Calculated properties

crystal, space group, case, functional, total spin moment per cell [μB], maximum site-projected spin moment [μB]
Ba₂BiTaO₆, No. 148, "Na replacing Ba (NaBa), 1 in 6", r2SCAN, 1, 0.151
strontium hafnium oxide, No. 63, "Re replacing Sr (ReSr) (8-fold site), 1 in 8", WC, 3, 2.433